First-principles data

sodium metagallate (I$\bar{4}$2d, No. 122), (100) biaxial strain, ε$_∥$ = -3%, ε$_⊥$ = 0 / r²SCAN / average nearest-neighbour interatomic distance: 1.938 Å / minimum distance from Ga to its nearest neighbors: 1.830 Å / distance from gallium to the furthest atom in its first coordination sphere: 1.836 Å
O1-nickel(IV) oxide (P$\bar{3}$m1, No. 164), uniaxially strained by +1.6% along [1$\bar{1}$00], zero transverse strain / HSE06+D3 / average nearest-neighbour interatomic distance: 1.851 Å / minimum distance from Ni to its nearest neighbors: 1.851 Å / distance from nickel to the furthest atom in its first coordination sphere: 1.857 Å
PbCdS2 (P3m1), on the lattice of PbCdSe2 / r²SCAN+rVV10 / average nearest-neighbour interatomic distance: 2.669 Å / avg. 1NN shell distance (S site): 2.791 Å
In$_2$Al$_2$PSb$_3$ (P3m1, No. 156), at the lattice parameters of In$_2$Ga$_2$PSb$_3$ / r²SCAN / average nearest-neighbour interatomic distance: 2.602 Å / average nearest-neighbor distance at the 4-coordinate Al site: 2.633 Å